First-principles data

- breakup of surface-bound CH2NC into an adsorbed CHNC fragment and one hydrogen adatom on the scandium/silicon-terminated (010) face of ScSi (c the shortest axis, b the longest): optB88-vdW//rev-vdW-DF2 (remark: not checked against measurements; the program warned about an electronic state) reaction energy (each species adsorbed separately) 0.26 eV
- gas-phase protolysis Rh(cod)Cp + CH3OH → Rh(CH3O)(cod) + CpH, cod: 1,5-cyclooctadiene: PW6B95-D3(BJ)//ωB97X-D3(BJ) (remark: the same calculation in ωB97M-V missed its lab check on transition metals' reaction enthalpies) reaction enthalpy at 298 K 159.5 kJ/mol
- Cl⁻ + AsO2⁺ ion-pair channel of gas-phase AsO2Cl under electron impact: B2GP-PLYP-D3(BJ)//ωB97X-D3(BJ) (remark: not checked against measurements) thermochemical threshold energy at 0 K 9.79 eV
- quartz-type germanium oxide, Cu(i) migration, path: the lowest for long-range travel along one line, charge +1: PBEsol (remark: not checked against measurements) lowest principal value of the saddle's elastic dipole less the ground state's orientation average (positive if it expands the crystal) -1.1 eV, middle principal value of the saddle's elastic dipole less the ground state's orientation average (positive if it expands the crystal) 0.4 eV, highest principal value of the saddle's elastic dipole less the ground state's orientation average (positive if it expands the crystal) 1.9 eV
- TiN(111) with a full layer of O in place of the next N layer, with adsorbed SiH3(NiPr2), coverage 1.08 per nm², reacted: its Si on 1 O, rearranged, and in the adsorbate 1 Si-H bond opened and 1 N-H bond formed: rev-vdW-DF2 (remark: not checked against measurements; an idealized termination; other products may be lower) reactive adsorption energy from the gas (negative if exothermic) -1.90 eV
- Zr3Al in Pm-3m, 0.2 at.% excess Al: RPBE + transition-state theory with r2SCAN vibrations (remark: the same calculation in r2SCAN missed its lab check on diffusion in compounds; leaves out a mechanism that could be faster; a lower path may exist) Arrhenius activation energy at 300 °C of the net-transport (not tracer) diffusivity of Zr 2.75 eV, log10 of the net-transport (not tracer) diffusivity of Zr in cm²/s at 100 °C -38.5, log10 of the net-transport (not tracer) diffusivity of Zr in cm²/s at 300 °C -25.6, log10 of the net-transport (not tracer) diffusivity of Zr in cm²/s at 400 °C -22.1
- reaction W((CH3)3CN)2* → W(CH3C(CH2)(CH3)N)((CH3)3CN)* + H* on Si-terminated tetragonal WSi2(112): rev-vdW-DF2 C-H distance in the transition state (breaking bond) 1.50 Å, magnitude of the transition state's imaginary frequency (rigid slab) 1331 cm-1, net Bader charge on the adsorbate in the transition state -0.89 e, zero-point correction to the forward barrier -0.18 eV
- a-SiO2 with OH:Si = 1:6 (Si36O75H6 cell), reaction Si-OH + HF → Si-F + H2O of one molecule with one Si-OH bond, one bond selected for low product energy, r = 1.6 Å, CN(attacked Si) = 4 O, CN(leaving O) = 1 H + 1 Si, angle at the leaving atom 118°: transition-state theory on r2SCAN+rVV10 (remark: not checked against measurements; the glass is a bond-switching model; may be several orders of magnitude too high; the highest of 2 saddles; no tunnelling or back reaction) log10 of the rate constant in s⁻¹ (once the molecule is beside the bond, 25 °C) -5.2, log10 of the rate per bond in s⁻¹ (in equilibrium with the gas at 1 bar, 25 °C) -7.0
- gaseous methylamine (MeNH2), N atom (bonded to 2 H and C), isolated molecule: r2SCAN+rVV10 bond length N-H 1.01 Å, bond length N-C 1.46 Å
- titanium trialuminide in I4/mmm, No. 139, free-standing (001) slab, 1.07 nm thick,, D022 structure, 5 atomic layers, both faces Al-terminated: PBEsol on rescaled r2SCAN geometries density of states at the Fermi level 0.452 states/(eV atom)
- a free-standing (100) film of 5 cation layers cut from θ (C2/m) Al2O3, indexed on a 11.8 × 2.9 × 5.6 Å cell, bare: r2SCAN+rVV10 (remark: not checked against measurements; the k-mesh can miss a band edge) electron affinity (from the bulk band edge, face with the higher vacuum level) 4.10 eV, electron affinity (from the bulk band edge, face with the lower vacuum level) 1.48 eV
- the gas-phase reaction [TaH5]2 → 2 TaH5: a collision-limit estimate on r2SCAN-D4//PBE0-D3(BJ) (remark: not checked against measurements) log10 of an upper bound on the high-pressure rate constant in s⁻¹ (200 °C) -14.5, log10 of an upper bound on the high-pressure rate constant in s⁻¹ (300 °C) -8.8, log10 of an upper bound on the high-pressure rate constant in s⁻¹ (400 °C) -4.8
- amorphous 2:1:3 indium-gallium-zinc oxide, In atom (neighbours O at 2.08, 2.14, 2.19, 2.21, 2.31 and 2.41 Å; nearest metal Zn at 2.99 Å; 4.99 Å from the defect) at an O vacancy (charge +1; the missing O was bonded to 2 In, 1 Ga and 1 Zn; nearest metals In at 1.9 Å, Zn at 2.2 Å, Ga at 2.3 Å, In at 2.8 Å and Zn at 3.7 Å): HSE06 on r2SCAN geometries (remark: a learned potential made the glass; this form is never the stable one in HSE06) net s spin on the atom (in its PAW sphere) 0.005 electrons, net p spin on the atom (in its PAW sphere) 0.003 electrons, net d spin on the atom (in its PAW sphere) 0.001 electrons
- the gas-phase abstraction Ru(C2H5)Cp(CO)2 + OH → Ru(C2H4)Cp(CO)2 + H2O: PW6B95-D3(BJ)//ωB97X-D3(BJ) (remark: the same calculation in ωB97M-V missed its lab check on transition metals' reaction enthalpies) reaction enthalpy at 298 K -114.6 kJ/mol
- CO2/a-Si3N4 (4.3 NH2 nm⁻², 4.3 NH nm⁻²), coverage 0.86 × 10¹⁴ cm⁻², molecular state: r2SCAN+rVV10 (remark: one small patch, and a learned potential made the glass; the surface is metastable, as it has a lower form; at best metastable, as a reacted form is lower in r2SCAN+rVV10) net Bader charge on the adsorbate -0.05 e, vacuum level shift on adsorption 0.14 eV
- a-InZnO (In:Zn = 2:1), O atom (bonded to 2 In and 1 Zn; 3.90 Å from the defect) at interstitial H (charge -1; as a hydroxyl; nearest metals In at 2.5 Å, Zn at 2.6 Å, In at 2.7 Å, In at 2.9 Å and In at 2.9 Å): r²SCAN (remark: such values missed their lab check; a learned potential made the glass; it may ionize in a larger cell; metals trap two of the electrons, and in HSE06 such forms are almost never as stable as charge +1; includes a lasting rearrangement of the glass) quadrupole coupling C_Q of ¹⁷O 5.42 MHz, field-gradient asymmetry η 0.17